{"compound": "HfZrO4", "space_group": "Pc, monoclinic", "system": "nitrogen-tantalum pair (N_O–Ta_Hf), polar o-phase, (001) planes stacked Hf/Zr/Hf/Zr, q = -2, O site with 2 × d(Hf–O) of 2.13–2.25 Å and 2 × d(Zr–O) of 2.13–2.26 Å", "method": "r2SCAN", "remark": "such values missed their lab check", "initial-state shift in O 1s core-electron binding energy (ΔCEBE) from its perfect-crystal value, for a single atom 3.1 Å from the defect center [eV]": -0.28, "initial-state shift in O 1s core-electron binding energy (ΔCEBE) from its perfect-crystal value, for a single atom 3.2 Å from the defect center [eV]": -0.32, "initial-state shift in O 1s core-electron binding energy (ΔCEBE) from its perfect-crystal value, for a single atom 3.4 Å from the defect center [eV]": -0.23, "initial-state shift in O 1s core-electron binding energy (ΔCEBE) from its perfect-crystal value, for a single atom 3.6 Å from the defect center [eV]": -0.28, "initial-state shift in O 1s core-electron binding energy (ΔCEBE) from its perfect-crystal value, for a single atom 4.5 Å from the defect center [eV]": -0.43}